PET-OMat-S (machine-learned potential) run on CdZnSSe (R3m), neutral Cd vacancy, 28-atom cell, from the pure elements finished: ΔE_f = 3.71 eV
DFT (PBEsol) run on Ge11Si3 (P1), neutral Si interstitial, 42-atom cell, Si-rich finished: ΔE_f = 3.48 eV